Y2Sc2O6H2Se (Cmmm, no. 65) by G₀W₀@r2SCAN (with r2SCAN's spin-orbit coupling added) -> computed least direct gap by G0W0 with spin-orbit coupling 3.70 eV, computed excess of the least direct gap over the band gap by G0W0 with spin-orbit coupling 0.50 eV
InLaSe2 (R-3m, no. 166) by G₀W₀@r2SCAN (with r2SCAN's spin-orbit coupling added) -> computed least direct gap by G0W0 with spin-orbit coupling 2.61 eV, computed excess of the least direct gap over the band gap by G0W0 with spin-orbit coupling 0.70 eV
CdLi2GeS4 (I-4, no. 82) by G₀W₀@r2SCAN (with r2SCAN's spin-orbit coupling added) -> computed least direct gap by G0W0 with spin-orbit coupling 4.39 eV, computed excess of the least direct gap over the band gap by G0W0 with spin-orbit coupling 0.00 eV
Sr3GeSe3S (R3m, no. 160) by G₀W₀@r2SCAN (with r2SCAN's spin-orbit coupling added) -> computed least direct gap by G0W0 with spin-orbit coupling 2.20 eV, computed excess of the least direct gap over the band gap by G0W0 with spin-orbit coupling 0.00 eV
K2TeOF4 (Cmcm, no. 63) by G₀W₀@r2SCAN (with r2SCAN's spin-orbit coupling added) -> computed least direct gap by G0W0 with spin-orbit coupling 8.28 eV, computed excess of the least direct gap over the band gap by G0W0 with spin-orbit coupling 0.07 eV
BiAsO3 (P21/c, no. 14) by G₀W₀@r2SCAN (with r2SCAN's spin-orbit coupling added) -> computed least direct gap by G0W0 with spin-orbit coupling 3.91 eV, computed excess of the least direct gap over the band gap by G0W0 with spin-orbit coupling 0.05 eV
Al2S3 (R3m, no. 160) by G₀W₀@r2SCAN -> computed least direct gap by G0W0 with spin-orbit coupling 3.92 eV, computed excess of the least direct gap over the band gap by G0W0 with spin-orbit coupling 0.51 eV
NaLiBi2Se4 (P2/m) by G₀W₀@r2SCAN (with r2SCAN's spin-orbit coupling added) -> computed least direct gap by G0W0 with spin-orbit coupling 1.25 eV, computed excess of the least direct gap over the band gap by G0W0 with spin-orbit coupling 0.02 eV
Pd2Rb2S3 (Fmmm, no. 69) by G₀W₀@r2SCAN (with r2SCAN's spin-orbit coupling added) -> computed least direct gap by G0W0 with spin-orbit coupling 2.39 eV, computed excess of the least direct gap over the band gap by G0W0 with spin-orbit coupling 0.19 eV
Sc2Se2S (C2/m, no. 12) by G₀W₀@r2SCAN (with r2SCAN's spin-orbit coupling added) -> computed least direct gap by G0W0 with spin-orbit coupling 2.82 eV, computed excess of the least direct gap over the band gap by G0W0 with spin-orbit coupling 0.86 eV
SnGaInZnN4 (I-4, no. 82) by G₀W₀@r2SCAN (with r2SCAN's spin-orbit coupling added) -> computed least direct gap by G0W0 with spin-orbit coupling 1.29 eV, computed excess of the least direct gap over the band gap by G0W0 with spin-orbit coupling 0.00 eV
Ga3ScO6 (Pna21, no. 33) by G₀W₀@r2SCAN (with r2SCAN's spin-orbit coupling added) -> computed least direct gap by G0W0 with spin-orbit coupling 5.65 eV, computed excess of the least direct gap over the band gap by G0W0 with spin-orbit coupling 0.04 eV
Cs2O2 (Immm, no. 71) by G₀W₀@r2SCAN (with r2SCAN's spin-orbit coupling added) -> computed least direct gap by G0W0 with spin-orbit coupling 4.00 eV, computed excess of the least direct gap over the band gap by G0W0 with spin-orbit coupling 0.05 eV
Mg3W4Se4S4Cl6 (P1) by G₀W₀@r2SCAN (with r2SCAN's spin-orbit coupling added) -> computed least direct gap by G0W0 with spin-orbit coupling 2.15 eV, computed excess of the least direct gap over the band gap by G0W0 with spin-orbit coupling 0.00 eV
TaNbO4 (P21) by G₀W₀@r2SCAN (with r2SCAN's spin-orbit coupling added) -> computed least direct gap by G0W0 with spin-orbit coupling 1.06 eV, computed excess of the least direct gap over the band gap by G0W0 with spin-orbit coupling 0.00 eV
Ca2Cs7H11 (C2/m, no. 12) by G₀W₀@r2SCAN (with r2SCAN's spin-orbit coupling added) -> computed least direct gap by G0W0 with spin-orbit coupling 4.67 eV, computed excess of the least direct gap over the band gap by G0W0 with spin-orbit coupling 0.00 eV
double perovskite NbYBa2O6 by G₀W₀@r2SCAN (with r2SCAN's spin-orbit coupling added) -> computed least direct gap by G0W0 with spin-orbit coupling 4.92 eV, computed excess of the least direct gap over the band gap by G0W0 with spin-orbit coupling 0.00 eV
SeO2 (P212121, no. 19) by G₀W₀@r2SCAN (with r2SCAN's spin-orbit coupling added) -> computed least direct gap by G0W0 with spin-orbit coupling 5.49 eV, computed excess of the least direct gap over the band gap by G0W0 with spin-orbit coupling 0.00 eV
double perovskite Sr2AlTaO6 (Fm-3m) by G₀W₀@r2SCAN (with r2SCAN's spin-orbit coupling added) -> computed least direct gap by G0W0 with spin-orbit coupling 5.86 eV, computed excess of the least direct gap over the band gap by G0W0 with spin-orbit coupling 0.00 eV
GaIn7O12 (C2/c, no. 15) by G₀W₀@r2SCAN (with r2SCAN's spin-orbit coupling added) -> computed least direct gap by G0W0 with spin-orbit coupling 2.99 eV, computed excess of the least direct gap over the band gap by G0W0 with spin-orbit coupling 0.04 eV
InZnAsTe (Cc, no. 9) by G₀W₀@r2SCAN (with r2SCAN's spin-orbit coupling added) -> computed least direct gap by G0W0 with spin-orbit coupling 1.16 eV, computed excess of the least direct gap over the band gap by G0W0 with spin-orbit coupling 0.00 eV
SbSe2 (C2/m) by G₀W₀@r2SCAN (with r2SCAN's spin-orbit coupling added) -> computed least direct gap by G0W0 with spin-orbit coupling 1.71 eV, computed excess of the least direct gap over the band gap by G0W0 with spin-orbit coupling 0.35 eV
LuMgAlSiO6 (Pc) by G₀W₀@r2SCAN (with r2SCAN's spin-orbit coupling added) -> computed least direct gap by G0W0 with spin-orbit coupling 8.98 eV, computed excess of the least direct gap over the band gap by G0W0 with spin-orbit coupling 0.09 eV
InZnSbTe (Pmn21, no. 31) by G₀W₀@r2SCAN (with r2SCAN's spin-orbit coupling added) -> computed least direct gap by G0W0 with spin-orbit coupling 0.95 eV, computed excess of the least direct gap over the band gap by G0W0 with spin-orbit coupling 0.00 eV